Computed values

Task: estimate the PBEsol result for the C_i^× defect in IrIn8O8 (I4/mmm, No. 139) (supercell size: 34 atoms, reference: pure elements).
Answer: formation enthalpy 1.45 eV

Q: What does r2SCAN give for the (10-10) surface of TaIrRh (P63/mmc) (15.2 Å film)?
A: The average nearest-neighbor distance ⟨d_NN⟩ is 2.548 Å, the geometric slab thickness excluding atomic radii is 13.74 Å and the shortest nearest-neighbor distance is 2.375 Å.

Task: estimate the PBEsol result for Fe3Si (triiron silicide) (Fm-3m, No. 225).
Answer: cell parameter a 5.528 Å
Measurements on Fe3Si (Fm-3m) find a = 5.653 Å (D0_3).

Task: estimate the LDA result for the Pd_i^× defect in YAgPd6O8 (Pm-3, No. 200) (supercell size: 32 atoms, reference: pure elements) (remark: doubtful: it includes the strain energy of another functional's geometry).
Answer: formation enthalpy 2.12 eV

Task: estimate the r2SCAN result for the V_Pd^× defect in a sheet of PdSeO3 (palladium(II) selenite) (supercell size: 40 atoms, reference: pure elements).
Answer: formation enthalpy 2.48 eV

Task: estimate the PBEsol+DMFT result for Fe6Al2B (P-62m, No. 189).
Answer: largest persistent d-electron local moment in the paramagnet 1.736 μ_B and largest unscreened (instantaneous) d-shell local moment 2.271 μ_B

Task: estimate the r2SCAN result for the S_N defect in Y4AlSiNO8 (P2_1/c, No. 14) (1 in every 4 substituted).
Answer: M_tot per cell 1 μ_B and maximum site-projected spin moment 0.065 μ_B

Q: What does TASK give for the Se_Ti^× defect (3-fold site) in Ti5B2Se (I4/mcm, No. 140) (32-atom supercell)?
A: The DOS within ~0.4 eV of E_F is 0.739 states/eV per atom.

Task: estimate the PBEsol result for Ca3Ag3AsP2 (P-6, No. 174).
Answer: K_0 75 GPa

Task: estimate the PET-OMat-S (machine-learned potential) result for the V_Pb^× defect (site 3 of 4) in Pb4Sn3S7 (Imm2, No. 44) (supercell size: 28 atoms, reference: pure elements).
Answer: formation enthalpy 1.45 eV

Task: estimate the r2SCAN result for La3Cu2Zn(110) surface (P4/mmm, No. 123) (d_slab = 5.1 Å).
Answer: work function φ 2.65 eV

Task: estimate the LDA result for Pd4Ni2Ge2Si(010) surface (Amm2, No. 38) (d_slab = 21.7 Å).
Answer: DOS within ~0.2 eV of E_F 0.303 states/eV per atom

Task: estimate the PBEsol result for the V_Y^× defect (next to 3 Sc and 9 Y) in Y3Sc2 (R-3m, No. 166) (Y-rich case, periodic cell with 35 atoms).
Answer: formation enthalpy 1.72 eV

Q: What does PBEsol give for Sc4CoPd2Zn (R-3m, No. 166)?
A: The DOS within ~0.2 eV of E_F is 0.630 states/eV per atom.

Q: What does r2SCAN give for BaPdCuGa2 (P4/nmm)?
A: The DOS within ~0.2 eV of E_F is 0.446 states/eV per atom.

Task: estimate the MACE-MPA-0 (machine-learned potential) result for the Al_i^× defect in La3CdAlS7 (P6_3, No. 173) (supercell size: 24 atoms, reference: pure elements).
Answer: formation enthalpy 1.92 eV

Task: estimate the OFR2 result for the Ag_Mg^× defect in MgZrAuAg (F-43m, No. 216) (32-atom supercell).
Answer: DOS within ~0.4 eV of E_F 0.513 states/eV per atom

Q: What does PBEsol give for Ti4WN5 (Fmmm, No. 69)?
A: The DOS within ~0.4 eV of E_F is 0.448 states/eV per atom.

Q: What does r2SCAN give for the Zr_Nb defect in Ti4NbAl11 (P4mm, No. 99) (1 in every 4 substituted)?
A: The cell parameter a is 3.916 Å, the unit-cell parameter c is 16.52 Å, the average distance from the impurity site to the 12 nearest atoms is 2.865 Å and the volumetric strain based on volume per atom is 0.553 %.

Q: What does HSE06+D3(BJ) give for a sheet of V2CS2 (P-3m1, No. 164) (layer count 3)?
A: The work function φ is 5.57 eV.

Q: What does HSE06 give for MgScNO (P4/mmm, No. 123)?
A: The Hill shear modulus is 147.7 GPa, the Hill-averaged Young's modulus is 352.0 GPa, the C11 is 398.4 GPa, the C12 is 60.65 GPa, the C13 is 109.2 GPa and the C33 is 357.9 GPa.

Task: estimate the HSE06 result for the Ge_S^× defect (4-fold site) in GeS (germanium(II) sulfide) (Amm2, No. 38) (24-atom supercell).
Answer: DOS within ~0.4 eV of E_F 0.154 states/eV per atom

Q: What does HSE06 give for F substituting for O (site 2 of 4) in ZrVO4 (C2/m) (4.17% F)?
A: The calculated largest E_g near the Fermi energy is 2.706 eV, the calculated HOMO-LUMO gap is 2.706 eV, the M_tot per cell is 7 μ_B and the maximum site-projected spin moment is 1.621 μ_B.

Q: What does TM give for the (11-20) surface of Al2BP2As (P3m1) (5.5 Å film)?
A: The calculated bandgap energy is 0.00 eV.